Calculated properties

With SevenNet-0 (machine-learned potential), we obtain for Y12InSn3 (P4/mmm) an elastic constant C44 of 14.16 GPa, a Poisson's ratio (Hill average) of 0.398, a longitudinal speed of sound in a polycrystal of 3.443 km/s, a transverse speed of sound in a polycrystal of 1.415 km/s and an elastic Debye temperature of 155.6 K.

With DFT-LDA, we obtain for C4H7I2NS2 (Cc) (under 2.5 GPa pressure) a hole mass (harmonic mean over directions) of 2.006 m_e.

Calculations on NbCo4Al (F-43m) with HSE06 hybrid DFT yield a density of states within about 0.2 eV of the Fermi level of 0.564 states/eV per atom, a shear modulus (Hill average) of 92.28 GPa, a Young's modulus (Hill average) of 245.7 GPa, an elastic constant C11 of 350.2 GPa, an elastic constant C12 of 189.3 GPa and an elastic constant C44 of 101.1 GPa.

With r2SCAN meta-GGA, we obtain for stannite Cu2HgGeS4 (uniaxially strained by +1% along [100]) an energy relative to the unstrained cell of 0.313 meV/atom and a uniaxial stress, positive in tension of 0.510 GPa.

Calculations on Mg2CdSnSe4 (Fmmm) with r2SCAN meta-GGA yield a volume of 23.0 Å³/atom.

With PET-MAD-S 1.6+D3(BJ) (machine-learned potential), we obtain for C2H6O6 (P2_1/c) (under 1.5 GPa pressure) a lowest optical phonon at the zone centre (negative if imaginary) of 71.49 cm⁻¹.

Calculations on HfTi2Al2N5 (R-3m) with DFT-LDA (remark: doubtful: it includes the strain energy of another functional's geometry) yield an energy of formation of -1.85 eV/atom.

Calculations on PtCo2Pd (P3m1) with PET-OMat-S (machine-learned potential) yield an elastic constant C44 of 57.32 GPa, a Poisson's ratio (Hill average) of 0.324, a longitudinal speed of sound in a polycrystal of 4.811 km/s, a transverse speed of sound in a polycrystal of 2.453 km/s and an elastic Debye temperature of 344.1 K.

Calculations on Cu2CdSnSeTe3 (Cm) (uniaxially strained by -1% along [100]) with DFT (PBEsol) yield a volume of 28.0 Å³/atom.

Calculations on C3H5N5 (P2_1/c) (under 2 GPa pressure) with HSE06+D3(BJ) yield a calculated smallest direct gap of 4.879 eV.

With MACE-MPA-0 (machine-learned potential), we obtain for TiSi2O6 (C222) a volume of 15.9 Å³/atom.

Calculations on Bi2SiN2O2 (P-3m1) with MACE-MPA-0 (machine-learned potential) yield an energy of formation of -0.41 eV/atom.

Calculations on VRu3 (Pm-3m) with HSE06 hybrid DFT yield an elastic constant C44 of 207.4 GPa, a Poisson's ratio (Hill average) of 0.279, a longitudinal speed of sound in a polycrystal of 6.989 km/s, a transverse speed of sound in a polycrystal of 3.868 km/s and an elastic Debye temperature of 543.1 K.

With DFT (PBEsol), we obtain for TiCo4Ge3 (I4/mmm) a lattice constant a of 4.079 Å, a lattice constant c of 11.45 Å, a density of 8.742 g/cm³, a mean distance to the nearest neighbour of 2.461 Å, a shortest distance from Ti to its first shell of neighbours of 2.502 Å and a longest distance from Ti to its first shell of neighbours of 2.884 Å.

With optB88-vdW, we obtain for CsAg2PS4 (I-42m) a calculated band gap of 1.02 eV.

With PET-OMat-S (machine-learned potential), we obtain for Ti4CoGa3 (Pmm2) a lowest optical phonon at the zone centre (negative if imaginary) of 59.20 cm⁻¹.